First-principles data

* elementary step CH3CH2OH* → CH3CHOH* + H* on F-covered Rh(111) with 9.9 preadsorbed F atoms per nm², 1.01 nm² cell: harmonic transition-state theory on RPBE//rev-vdW-DF2 (remark: any barrier to entering the layer is left out) common logarithm of the reaction probability per surface collision from the gas phase at 300 °C, layer blocking not included -9.5
* reaction CH3OH* → CH3* + OH* on Mo(110) precovered with 1.1 PhMe per nm², 1.75 nm² cell: harmonic transition-state theory on optB88-vdW//rev-vdW-DF2 (remark: the same calculation in rev-vdW-DF2 missed its lab check on clean surfaces' barriers; any barrier to entering the layer is left out) common logarithm of the reaction probability per surface collision from the gas phase at 300 °C, layer blocking not included -2.8
* reaction Sc(N(CH3)2)3* → Sc(CH3NCH2)(N(CH3)2)2* + H* on Al/Sc-terminated Al3Sc(111) precovered with 10.3 H per nm², 2.03 nm² cell: harmonic transition-state theory on r2SCAN+rVV10//rev-vdW-DF2 (remark: the same calculation in rev-vdW-DF2 missed its lab check on clean surfaces' barriers; may be too fast, as any rise to the separated fragments isn't counted) common logarithm of the reaction probability per surface collision from the gas phase at 300 °C, layer blocking not included 0.0
* the reaction SiH2Cl2* → SiH2Cl* + Cl* on Si-terminated tetragonal WSi2(112) precovered with 12.9 O per nm², 1.24 nm² cell: harmonic transition-state theory on rev-vdW-DF2 (remark: this method missed its lab check on clean surfaces' barriers; the barrier may be too high, as the path starts above the reactants' lowest state; the surface itself rearranges; the layer rearranges into a higher form than its reference, and a lower one may exist; may include a further rebuilding of the surface) common logarithm of the reaction probability per surface collision from the gas phase at 300 °C, layer blocking not included -22.8
* reaction Co(acac)3* → Co(CH3C(O)CHC(CH2)O)(acac)2* + H* on Co/Si-terminated CoSi(100) precovered with 1.9 N(CH3)2 per nm², 1.56 nm² cell, acac: acetylacetonate: harmonic transition-state theory on optB88-vdW//rev-vdW-DF2 (remark: the same calculation in rev-vdW-DF2 missed its lab check on clean surfaces' barriers; any barrier to entering the layer is left out; may be too fast, as any rise to the separated fragments isn't counted) common logarithm of the reaction probability per surface collision from the gas phase at 300 °C, layer blocking not included -1.1
* the reaction C6H6* → cyclo[CCHCHCHCHCH]* + H* on Ru/Si-terminated CsCl-type RuSi(110) precovered with 14.4 Si per nm², 0.97 nm² cell: harmonic transition-state theory on RPBE//rev-vdW-DF2 log10 of the reactive sticking probability at 300 °C -16.0
* surface reaction HCOOH* → HCOO* + H* over Ru(10-15) at a Me-amd coverage of 2.4 per nm², 1.69 nm² cell, Me-amd: N,N'-dimethylacetamidinate: harmonic transition-state theory on optB88-vdW//rev-vdW-DF2 (remark: the same calculation in rev-vdW-DF2 missed its lab check on clean surfaces' barriers; any barrier to entering the layer is left out) common logarithm of the reaction probability per surface collision from the gas phase at 300 °C, layer blocking not included 0.0
* dissociation of adsorbed Al(CH3)2Cl into adsorbed Al(CH3)2 and Cl on CH2CHCH2-precovered Al/Ni-terminated NiAl(110) (3.2 CH2CHCH2/nm²), 0.94 nm² cell: harmonic transition-state theory on RPBE//rev-vdW-DF2 (remark: the saddle has no imaginary mode on a rigid slab; may be too fast, as any rise to the separated fragments isn't counted) common logarithm of the reaction probability per surface collision from the gas phase at 300 °C, layer blocking not included -17.3
* reaction Ir(EtCp)(cod)* → Ir(cod)* + (EtCp)* on Ir(211) precovered with 5.5 H per nm², 1.82 nm² cell, cod: 1,5-cyclooctadiene: harmonic transition-state theory on r2SCAN+rVV10//rev-vdW-DF2 (remark: the same calculation in rev-vdW-DF2 missed its lab check on clean surfaces' barriers; the barrier may be far too high, as the path may not begin at the reactant's lowest pose; any barrier to entering the layer is left out; DFT didn't follow the whole path; may be too fast, as any rise to the separated fragments isn't counted) common logarithm of the reaction probability per surface collision from the gas phase at 300 °C, layer blocking not included 0.0
* the reaction NiCp(NO)* → Ni(NO)* + (Cp)* on Ni/Si-terminated NiSi(111) precovered with 2.6 N(CH3)2 per nm², 1.16 nm² cell: harmonic transition-state theory on rev-vdW-DF2 (remark: this method missed its lab check on clean surfaces' barriers; the layer rearranges into a higher form than its reference, and a lower one may exist; the path may rise further; only an estimate, as no saddle converged; may be too fast, as any rise to the separated fragments isn't counted) common logarithm of the reaction probability per surface collision from the gas phase at 300 °C, layer blocking not included -0.8
* SiHCl3* dissociation into SiHCl2* and Cl* on the Si-terminated (112) surface of tetragonal MoSi2 with 19.4 preadsorbed Mo atoms per nm², 1.24 nm² cell: harmonic transition-state theory on r2SCAN+rVV10//rev-vdW-DF2 (remark: the same calculation in rev-vdW-DF2 missed its lab check on clean surfaces' barriers; no saddle was found on the path; further bonds break past the saddle) log10 of the reactive sticking probability at 300 °C 0.0
* the reaction Cu(P(CH3)3)(Cp)* → Cu(P(CH3)3)* + (Cp)* on Al-terminated θ-CuAl2(001) precovered with 2.7 CH3CH(CH2)CH3 per nm², 1.83 nm² cell: harmonic transition-state theory on optB88-vdW//rev-vdW-DF2 (remark: the same calculation in rev-vdW-DF2 missed its lab check on clean surfaces' barriers; the saddle has no imaginary mode on a rigid slab; the surface itself rearranges; the layer rearranges into a higher form than its reference, and a lower one may exist; the search may have missed a lower arrangement of the layer; may be too fast, as any rise to the separated fragments isn't counted) common logarithm of the reaction probability per surface collision from the gas phase at 300 °C, layer blocking not included 0.0
* HF* → F* + H* bond scission on Si-terminated Mo3Si (110) pre-covered with 17.7 F nm⁻², 1.35 nm² cell: harmonic transition-state theory on RPBE//rev-vdW-DF2 (remark: the barrier may be too high, as the path starts above the reactants' lowest state; the surface itself rearranges; the layer rearranges into a higher form than its reference, and a lower one may exist) common logarithm of the reaction probability per surface collision from the gas phase at 300 °C, layer blocking not included -23.8
* dissociation of adsorbed IrF6 into adsorbed IrF5 and adsorbed F on the Si-terminated (011) surface of IrSi (b < a < c setting) precovered with 7.6 Cl per nm², 1.57 nm² cell: harmonic transition-state theory on rev-vdW-DF2 (remark: this method missed its lab check on clean surfaces' barriers; the barrier may be too high, as the path starts above the reactants' lowest state; the layer rearranges into a higher form than its reference, and a lower one may exist; any barrier to entering the layer is left out; the saddle is mainly another motion than the bond's breaking; may be too fast, as any rise to the separated fragments isn't counted) common logarithm of the reaction probability per surface collision from the gas phase at 300 °C, layer blocking not included 0.0
* scission of Si3H8* into SiH3SiH2* and SiH3* on Si-terminated TiSi2 (111) in the C54 structure, precovered with 5.9 I atoms per nm², 1.36 nm² cell: harmonic transition-state theory on RPBE//rev-vdW-DF2 (remark: the layer has a lower arrangement that the search missed; the layer rearranges into a higher form than its reference, and a lower one may exist) common logarithm of the reaction probability per surface collision from the gas phase at 300 °C, layer blocking not included -27.5
* surface reaction AlI3* → AlI2* + I* on IrAl (110), Al/Ir-terminated, carrying 4.9 I per nm² beforehand, 1.02 nm² cell: harmonic transition-state theory on r2SCAN+rVV10//rev-vdW-DF2 (remark: the same calculation in rev-vdW-DF2 missed its lab check on clean surfaces' barriers; any barrier to entering the layer is left out; may be too fast, as any rise to the separated fragments isn't counted) common logarithm of the reaction probability per surface collision from the gas phase at 300 °C, layer blocking not included -2.1